First-principles data

surface reaction CH₃(a) → CH₂(a) + H(a) on the Si termination of hexagonal MoSi₂(101̄1); harmonic transition-state theory on optB88-vdW//rev-vdW-DF2 (remark: the same calculation in rev-vdW-DF2 missed its lab check on barriers); base-10 logarithm of the forward reaction rate constant in s⁻¹ at 200 °C 3.8; base-10 logarithm of the forward reaction rate constant in s⁻¹ at 300 °C 5.3; base-10 logarithm of the forward reaction rate constant in s⁻¹ at 400 °C 6.3; log10 of the reverse reaction rate per site in s⁻¹ at unit coverages and 300 °C 5.1